DFT results

Crystal; Space group; Case; Functional; Remark; Result
Y3Sc3Al2N8; R3m; +1.5% uniaxial strain along [1-100]; PET-OMAD-S (machine-learned potential); -; "energy relative to the unstrained cell 2.234 meV/atom; uniaxial stress, positive in tension 4.024 GPa"
ordered Cd0.5Zn0.5Te; R3m; -3% equibiaxial strain in (0001), other strain components zero; HSE06@PBE; -; computed smallest direct gap 1.738 eV
Nb5Ni2; I4/mmm; -; PBEsol; doubtful; "shear modulus (Hill average) 44.10 GPa; Young's modulus (Hill average) 123.0 GPa; Poisson's ratio (Hill average) 0.395; longitudinal speed of sound in a polycrystal 5.341 km/s; transverse speed of sound in a polycrystal 2.230 km/s; elastic Debye temperature 300.8 K"
C20H16Br2; P-1; at 4.5 GPa; vdW-DF3-opt1; doubtful; hole mass (harmonic mean over directions) 2.108 m_e
Mn3Co4; I4mm; -; MEAM (force field); -; bulk modulus 175 GPa
C10H10Br4N2Pt; C2/m; -; rVV10; -; mean electron mass 2.75 m_e
MoReS2Te2; Cm; -; optB88-vdW; -; density of states within about 0.4 eV of the Fermi level 0.268 states/eV per atom
PdFe; Pm-3m; -; PBEsol; not the ground state; "density 9.930 g/cm³; mean distance to the nearest neighbour 2.602 Å; lattice constant a 3.005 Å; mean distance from the Pd site to its 8 nearest neighbours 2.602 Å"